DFT results

formula & case & theory & final-state length of the newly formed O–H bond [Å] \\
\hline
α-quartz SiO2(10-10) with 7.6 vicinal silanols per nm² & etch step (*O)SiF3 + HF(g) + H2O(g) → *OH + H2O(g) + SiF4(g) (HF breaking the last Si-O back bond, with H2O as the proton's relay; once the site has reacted with 2 HF), 1.31 nm² cell & r2SCAN+rVV10 & 0.97 \\